HSE06 predicts that substitutional La on the Zr site in baddeleyite (zirconium oxide) (charge +1, spin 1, about C1 symmetry, nucleus: Zr with 7 O at 2.05 to 2.21 Å, 2.05 Å from the atom with the most spin) (remark: a lower, rearranged state exists; the isotropic part lacks core polarization) has a ⁹¹Zr anisotropic hyperfine coupling constant b (A∥ = a + 2b) of -0.37 MHz.